- HfCuSiAs [P4/nmm]: r2SCAN meta-GGA charge-current spin polarization P_j (majority spin positive) 0.0 %
- MoRuSi [Pnma]: r2SCAN meta-GGA charge-current spin polarization P_j (majority spin positive) 0.0 %, smallest principal value of the plasma frequency tensor 2.05 eV, highest Drude plasma frequency along any direction 2.46 eV, electron mean free path–resistivity product λρ_0 24.9 10⁻¹⁶ Ω m², best-axis ρλ product 22.1 10⁻¹⁶ Ω m², (ρλ)_max (worst axis) 29.0 10⁻¹⁶ Ω m²
- Pb4Ta2TeSe3 [R3m]: r²SCAN+rVV10 charge-current spin polarization P_j (majority spin positive) 6 %, rms Fermi velocity 6.00 10⁵ m/s, smallest principal value of the plasma frequency tensor 1.18 eV, electron mean free path–resistivity product λρ_0 18.5 10⁻¹⁶ Ω m², best-axis ρλ product 12.9 10⁻¹⁶ Ω m², (ρλ)_max (worst axis) 132.2 10⁻¹⁶ Ω m²
- TaNbS [P4/nmm]: r2SCAN meta-GGA charge-current spin polarization P_j (majority spin positive) 0.0 %, smallest principal value of the plasma frequency tensor 2.09 eV, highest Drude plasma frequency along any direction 3.67 eV, electron mean free path–resistivity product λρ_0 20.5 10⁻¹⁶ Ω m², best-axis ρλ product 16.3 10⁻¹⁶ Ω m², (ρλ)_max (worst axis) 42.7 10⁻¹⁶ Ω m²
- Ba2Ga2Se [R-3m]: r²SCAN+rVV10 charge-current spin polarization P_j (majority spin positive) 0.0 %, rms Fermi velocity 3.97 10⁵ m/s, smallest principal value of the plasma frequency tensor 0.27 eV, electron mean free path–resistivity product λρ_0 51.6 10⁻¹⁶ Ω m², best-axis ρλ product 34.6 10⁻¹⁶ Ω m², highest Drude plasma frequency along any direction 2.54 eV
- AuTh2ON [I-4m2]: r2SCAN meta-GGA charge-current spin polarization P_j (majority spin positive) 0.0 %
- Na2LuZn3Ge3 [P3m1]: r2SCAN meta-GGA charge-current spin polarization P_j (majority spin positive) 0.0 %, smallest principal value of the plasma frequency tensor 3.00 eV, highest Drude plasma frequency along any direction 3.48 eV, electron mean free path–resistivity product λρ_0 27.6 10⁻¹⁶ Ω m², best-axis ρλ product 26.6 10⁻¹⁶ Ω m², (ρλ)_max (worst axis) 30.0 10⁻¹⁶ Ω m²
- CaSc3O4 [Pm-3m]: r2SCAN meta-GGA charge-current spin polarization P_j (majority spin positive) 0.0 %, smallest principal value of the plasma frequency tensor 6.19 eV, highest Drude plasma frequency along any direction 6.19 eV, electron mean free path–resistivity product λρ_0 9.2 10⁻¹⁶ Ω m², best-axis ρλ product 9.2 10⁻¹⁶ Ω m², (ρλ)_max (worst axis) 9.2 10⁻¹⁶ Ω m²
- YBCO (Ba2YCu3O7): r2SCAN meta-GGA charge-current spin polarization P_j (majority spin positive) 0.0 %, smallest principal value of the plasma frequency tensor 0.48 eV, highest Drude plasma frequency along any direction 3.39 eV, electron mean free path–resistivity product λρ_0 37.3 10⁻¹⁶ Ω m², best-axis ρλ product 17.5 10⁻¹⁶ Ω m², (ρλ)_max (worst axis) 652.6 10⁻¹⁶ Ω m²
- ErCoSi2 [Cmcm]: r²SCAN+rVV10 charge-current spin polarization P_j (majority spin positive) 0.0 %, rms Fermi velocity 5.69 10⁵ m/s, smallest principal value of the plasma frequency tensor 2.76 eV, electron mean free path–resistivity product λρ_0 12.5 10⁻¹⁶ Ω m², best-axis ρλ product 8.4 10⁻¹⁶ Ω m², (ρλ)_max (worst axis) 33.9 10⁻¹⁶ Ω m²
- CuAg5Al2 [P4/mmm]: r²SCAN+rVV10 charge-current spin polarization P_j (majority spin positive) 0.0 %, rms Fermi velocity 11.12 10⁵ m/s, smallest principal value of the plasma frequency tensor 6.92 eV, electron mean free path–resistivity product λρ_0 11.9 10⁻¹⁶ Ω m², best-axis ρλ product 11.4 10⁻¹⁶ Ω m², (ρλ)_max (worst axis) 13.0 10⁻¹⁶ Ω m²
- AgTe2 [P-3m1]: r²SCAN+rVV10 charge-current spin polarization P_j (majority spin positive) 0.0 %, rms Fermi velocity 10.37 10⁵ m/s, smallest principal value of the plasma frequency tensor 6.48 eV, electron mean free path–resistivity product λρ_0 11.3 10⁻¹⁶ Ω m², best-axis ρλ product 9.5 10⁻¹⁶ Ω m², (ρλ)_max (worst axis) 12.5 10⁻¹⁶ Ω m²
- monoclinic TaTe2 [C2/m]: r2SCAN meta-GGA charge-current spin polarization P_j (majority spin positive) 0.0 %, smallest principal value of the plasma frequency tensor 1.42 eV, highest Drude plasma frequency along any direction 3.50 eV, electron mean free path–resistivity product λρ_0 38.6 10⁻¹⁶ Ω m², best-axis ρλ product 18.7 10⁻¹⁶ Ω m², (ρλ)_max (worst axis) 86.4 10⁻¹⁶ Ω m²
- ScMoC2 [P6_3/mmc]: r2SCAN meta-GGA charge-current spin polarization P_j (majority spin positive) 0.0 %, smallest principal value of the plasma frequency tensor 2.86 eV, highest Drude plasma frequency along any direction 4.91 eV, average product of resistivity and electron mean free path (ρ × λ) 9.4 10⁻¹⁶ Ω m², best-axis ρλ product 7.1 10⁻¹⁶ Ω m², (ρλ)_max (worst axis) 27.4 10⁻¹⁶ Ω m²
- Sc2Ni2In [P4/mbm]: r2SCAN meta-GGA charge-current spin polarization P_j (majority spin positive) 0.0 %, smallest principal value of the plasma frequency tensor 2.64 eV, highest Drude plasma frequency along any direction 4.61 eV, electron mean free path–resistivity product λρ_0 18.2 10⁻¹⁶ Ω m², best-axis ρλ product 11.5 10⁻¹⁶ Ω m², (ρλ)_max (worst axis) 25.7 10⁻¹⁶ Ω m²
- Nb6C3P2Cl2 [P-3m1]: r²SCAN+rVV10 charge-current spin polarization P_j (majority spin positive) 0.0 %, rms Fermi velocity 4.70 10⁵ m/s, smallest principal value of the plasma frequency tensor 0.89 eV, electron mean free path–resistivity product λρ_0 16.3 10⁻¹⁶ Ω m², best-axis ρλ product 11.2 10⁻¹⁶ Ω m², (ρλ)_max (worst axis) 198.4 10⁻¹⁶ Ω m²